Calculated properties

| Crystal | Symmetry | System | Method | Remark | Result |
|---|---|---|---|---|---|
| wurtzite AlN | - | Ge_Al–Hf_Al center, q = -1, S = 1/2, approximate Cs symmetry | DD-PBE0 on HSE06 geometries | - | N↑ − N↓ summed over all Al atoms 0.18 electrons; N↑ − N↓ summed over all Ge atoms 0.17 electrons; N↑ − N↓ summed over all Hf atoms 0.37 electrons; N↑ − N↓ summed over all N atoms 0.29 electrons |
| theta-Al2O3 | C2/m | F_O–Mg_Al center, charge state -1, S = 1/2, at the O site coordinated by 3 Al (mean bond length 1.83 Å) and the Al site coordinated by 6 O (mean bond length 1.93 Å), approximately C1 symmetry | HSE06 | this charge is never the stable one | N↑ − N↓ summed over all Al atoms 0.55 electrons; N↑ − N↓ summed over all F atoms 0.08 electrons; N↑ − N↓ summed over all Mg atoms 0.02 electrons; N↑ − N↓ summed over all O atoms 0.35 electrons |